Computed values

Q: What does r2SCAN+rVV10 give for tetragonal InCs5S4 (I-4)?
A: The cell volume per atom is 39.7 A^3/atom.

Task: estimate the DFT-r2SCAN result for EuB2O3F2 (P321) (remark: the magnetic order is undecided).
Answer: net spin moment 0.88 Bohr magnetons per atom